Calculated properties

Q: What does r2SCAN+rVV10 shifted to the HSE06 gap give for Tl2HfBr2Cl4 (space group C2/m)?
A: The refractive index n (λ → ∞) is 2.04, the electronic contribution to the dielectric constant is 4.14, the real refractive index (589 nm) is 2.10, the static electronic birefringence is 0.014, the Δn(589 nm) is 0.016 and the Abbe's number is 23.

Task: estimate the r2SCAN meta-GGA result for Cr6GaAl (space group Pm-3).
Answer: Fermi-level density of states 0.38 per eV per atom

Q: What does r2SCAN+rVV10 give for C8H8N6NiS2 (space group P21/c)?
A: The elastic stiffness constant C46 is -0.4 GPa.

Task: estimate the r2SCAN+rVV10 result for K2BaCaCl6 (space group P21/c).
Answer: electron mass parallel to the b-axis 0.43 m0, conduction-band effective mass 3° off the bc-plane normal 0.45 m0 and me* at 3° from c 0.46 m0

Q: What does r2SCAN+rVV10 give for C11H9CuN2O6P (space group P-1)?
A: The Vzz at the Cu nucleus is -8.57 ×10²¹ V/m², the electric field gradient asymmetry η at the copper nucleus is 0.19, the absolute value of the nuclear quadrupole coupling constant of copper is 45.6 MHz, the highest NQR transition frequency for Cu is 22.9 MHz, the Vzz at the P nucleus is -3.00 ×10²¹ V/m² and the electric field gradient asymmetry η at the phosphorus nucleus is 0.63.

Task: estimate the r2SCAN+U+rVV10 result for MnICl3 (space group P21/c).
Answer: occupation n_3d per Mn atom 5.1, barycentre of the filled part of the Mn 3d band referenced to the Fermi energy -4.13 eV, occupation n_5p per I atom 4.8, barycentre of the filled part of the I 5p band referenced to the Fermi energy -1.78 eV, occupation n_3p per Cl atom 5.5 and barycentre of the filled part of the Cl 3p band referenced to the Fermi energy -2.87 eV

Task: estimate the r2SCAN + spin-orbit coupling result for Cs3ZnI5 (space group Pnma).
Answer: hole-band spin splitting 0.00 meV, linear spin-splitting coefficient for holes 0.00 eV Å, conduction-band spin splitting Δc 0.00 meV and k-linear conduction-band spin-splitting coefficient 0.00 eV Å

Task: estimate the r2SCAN meta-GGA result for VAgAl (space group P4/nmm).
Answer: mean interband ε″ (800–2500 nm) 24

Task: estimate the r2SCAN+rVV10 result for Tl2CaPaTe4 (space group P2/m).
Answer: volume 35.0 Å^3/atom

Q: What does r2SCAN meta-GGA give for CrMn3Co4 (space group I4/mmm)?
A: The unscreened plasma energy of the conduction electrons is 2.95 eV, the lowest principal unscreened plasma frequency is 2.34 eV, the ħω of the lowest plasmon is 15.25 eV, the negative of the ratio of the real to the imaginary part of the permittivity at 633 nm is 0.29, the opaque-surface solar absorptance α_sol is 38 % and the daylight transmittance of a 10 nm film is 22 %.

Task: estimate the r2SCAN+rVV10 result for RbNa3Ag2Sb2 (space group Pm).
Answer: electron effective mass 0.27 m0

Q: What does r2SCAN meta-GGA give for β-DyAl3 (space group R-3m)?
A: The unscreened plasma energy of the conduction electrons is 3.96 eV, the lowest principal unscreened plasma frequency is 3.85 eV, the ħω of the lowest plasmon is 15.06 eV, the opaque-surface solar absorptance α_sol is 38 %, the daylight transmittance of a 10 nm film is 15 % and the width of the hyperbolic region is 0.00 eV.